OFR2 run on monoclinic NiPd3Se8 (space group No. 12), Cl substituting for Se (Cl(Se)) (site 2 of 3), sublattice concentration 1/24 (remark: doubtful: it includes the strain energy of another functional's geometry) finished: substitution energy E_sub = -0.20 eV
PET-OMat-S (machine-learned potential) run on stannite-type Cu2GeS4Zn, Bi substituting for Ge (Bi(Ge)), sublattice concentration 1/4 finished: substitution energy E_sub = 1.25 eV